DFT results

Formula & Symmetry & Case & Functional & Remark & Highest zone-center phonon frequency [cm-1] \\
\hline
Cd4 Se1 Te4 Zn1 & I$\bar{4}$m2 & -2.25% (001) biaxial strain & GGA-PBEsol & without LO-TO splitting & 190 \\
Ga1 P1 Se4 & P$\bar{4}$2c & - & HSE06+D3 & without LO-TO splitting & 465 \\